* Ba2P7I (P21/m), at a temperature of 300 K: r2SCAN+rVV10 κ_lat (a axis) 1.4 W m⁻¹ K⁻¹, lattice contribution to the b-axis thermal conductivity 1.4 W m⁻¹ K⁻¹, lattice thermal conductivity along the c axis 1.4 W m⁻¹ K⁻¹
* Han purple (BaCuSi2O6) (I41/acd), at a temperature of 300 K: r²SCAN 50% thermal conductivity accumulation frequency 119 cm-1, 90% thermal conductivity accumulation frequency 394 cm-1
* CaHf(SO4)3 (R3c): r²SCAN elastic stiffness C11 101 GPa, elastic stiffness C12 48.8 GPa, elastic stiffness C13 74.3 GPa, elastic stiffness C33 86.8 GPa, elastic stiffness C44 49.4 GPa, elastic stiffness C14 -19.1 GPa
* Sn2O3 (tin sesquioxide) (R-3), at a temperature of 300 K: r2SCAN+rVV10 κph 20 W m⁻¹ K⁻¹, lattice thermal conductivity κ_pure of isotopically pure material 20 W m⁻¹ K⁻¹, phonon thermal conductivity for a grain size of 100 nm 7.2 W m⁻¹ K⁻¹, phononic thermal diffusivity 10 mm²/s, CV 1.95 MJ/(m³ K), anharmonic linewidth/frequency (heat-capacity-weighted, %) 1.1
* MgHgCd2S4 (I-42m): r2SCAN+rVV10 rms vibrational amplitude of magnesium along a single axis at T = 0 K 0.060 Å, rms vibrational amplitude of mercury along a single axis at T = 0 K 0.046 Å, rms vibrational amplitude of cadmium along a single axis at T = 0 K 0.047 Å, rms vibrational amplitude of sulfur along a single axis at T = 0 K 0.054 Å
* Na2BaSi2O6 (P21): r²SCAN elastic stiffness C46 -5.7 GPa
* GaTeS3 (P21/c): r2SCAN+rVV10 F_vib(50 K) 36 meV/atom, F_vib(100 K) 31 meV/atom, F_vib(200 K) 11 meV/atom, F_vib(298 K) -19 meV/atom, F_vib(600 K) -152 meV/atom, F_vib(1000 K) -388 meV/atom
* potassium scandium fluoride (KSc2F7) (Cmmm): HSE06 ε_inf 2.18, refractive index n 1.48, birefringence 0.027, electronic zero-frequency reflectivity R(0) 0.037, clamped-ion polarisability 9.43 Å³ per formula unit